First-principles data

BaY2CoO5 (space group Pnma) | harmonic phonons (r2SCAN+U, with PBEsol+U's Born charges) | lowest optical phonon frequency at Γ from r2SCAN+U (negative if imaginary) -120 cm-1 | highest zone-centre mode frequency from r²SCAN+U, neglecting LO–TO splitting 603 cm-1 | wavenumber of the softest cell-doubling mode from r²SCAN+U (negative when imaginary) -115 cm-1 | r2SCAN+U most negative phonon frequency (0 if no imaginary modes) -120 cm-1 | maximum phonon frequency (r2SCAN+U) 611 cm-1